Simulation summary

beta-Si3N4, H–Mg defect pair (H(i)–Mg(Si)), in its lowest form at each charge; DD-r2SCAN (remark: not checked against measurements); (-/0) level relative to the valence band maximum 1.29 eV; linear pressure coefficient of ε(0/-1) − E_VBM 0 meV/GPa; d[EC − ε(0/-1)]/dP 14 meV/GPa
N:ZrO2 (antipolar Pbca, N on 3.12% of anion sites, compensating V_O on 1.56% of O sites), clamped to the polar phase's (001) plane at -2% biaxial strain, in its own lowest orientation, Zr32O61N2 cell; HSE06 on r2SCAN+rVV10 geometries (remark: not checked against measurements); calculated band gap Eg (counting any defect levels) 4.56 eV
amorphous In-Ga oxide (In:Ga = 1:1), O atom (bonded to 4 In; 3.09 Å from the defect) at an O vacancy holding two H (charge 0; as two H on metals; the missing O was bonded to 2 In and 1 Ga; nearest metals Ga at 1.7 Å, In at 2.2 Å, In at 2.2 Å, In at 3.6 Å and Ga at 3.7 Å); LAK on r2SCAN geometries (remark: such values missed their lab check; a learned potential made the glass); ¹⁷O NMR quadrupolar coupling parameter C_Q -1.93 MHz
bare Pt(111), Ga atom (in C2H5Ga; bonded to C, and to 3 Pt of the surface) of reacted GaEt3 (split into C2H5Ga (on Pt) and 2 × C2H5 (on Pt)), coverage 0.94 per nm²; r2SCAN ΔSCF on r2SCAN+rVV10 geometries (remark: not checked against measurements; other products may be lower); ΔBE Ga 2p3/2 + φ (ref. Ga bonded to 3 C in gaseous GaEt3, φ of the adsorbate-free surface) -0.77 eV; initial-state part of the Ga 2p3/2 shift (relative to Ga bonded to 3 C in gaseous GaEt3, after adding the adsorbate-free surface's work function) 2.10 eV; final-state (screening) part of the Ga 2p3/2 shift (relative to Ga bonded to 3 C in gaseous GaEt3, after adding the adsorbate-free surface's work function) -2.87 eV